At the RPBE//rev-vdW-DF2 level, the reaction NH2NH* → NH2* + NH* on Rh(100) shows an ETS − EIS, with the adsorbed reactant as initial state of 0.51 eV.
According to r²SCAN+rVV10//rev-vdW-DF2, the reaction Ru(cymene)(chd)* → Ru(cymene)* + chd* on Ru(0001) precovered with 5.0 O per nm² (1.59 nm² cell, chd: 1,3-cyclohexadiene, cymene: p-cymene) (remark: the same calculation in rev-vdW-DF2 missed its lab check on clean surfaces' barriers; the barrier may be too high, as the path starts above the reactants' lowest state; the path may rise further; only an estimate, as no saddle converged) has an ETS − EIS, with the adsorbed reactant as initial state of 1.45 eV.
At the rev-vdW-DF2 level, MoO₂F₂* → MoOF₂* + O* on Mo(110) precovered with 7.1 CH₃/nm² (in-plane cell area 1.12 nm²) (remark: this method missed its lab check on clean surfaces' barriers) shows an ETS − EIS, with the adsorbed reactant as initial state of 0.85 eV and a transition-state energy referenced to the vapor-phase reactant of -2.17 eV.
According to r²SCAN+rVV10//rev-vdW-DF2, AlHCl* dissociation to AlH* + Cl* on the RuAl(110) surface exposing both Al and Ru (remark: the same calculation in rev-vdW-DF2 missed its lab check; the slab's lower magnetic state isn't used) has an ETS − EIS, with the adsorbed reactant as initial state of 0.89 eV.
According to optB88-vdW//rev-vdW-DF2, the CH₃OH* → CH₃* + OH* step on acac-precovered Ir(111) (1.9 acac nm⁻²) (1.61 nm² cell, acac: acetylacetonate) (remark: the same calculation in rev-vdW-DF2 missed its lab check on clean surfaces' barriers; the barrier may be too high, as the path starts above the reactants' lowest state; only an estimate, as no saddle converged) has an ETS − EIS, with the adsorbed reactant as initial state of 2.02 eV, an Ea,rev (from separately adsorbed products) of 2.16 eV and a transition-state energy referenced to the vapor-phase reactant of 1.17 eV.